formula & case & functional & remark & ¹³⁹La A-tensor principal component (smallest in magnitude) [MHz] & intermediate-magnitude principal value of the ¹³⁹La hyperfine tensor [MHz] & ¹³⁹La A-tensor principal component (largest in magnitude) [MHz] \\
\hline
A-type La2O3 & Sb substitutional on La, charge -1, spin 1/2, about Cs symmetry, nucleus: La with 7 O at 2.33 to 2.79 Å, 3.93 Å from the atom with the most spin & DFT-HSE06 & this charge is never the stable one; the isotropic part lacks core polarization & 5.41 & 5.67 & 10.7 \\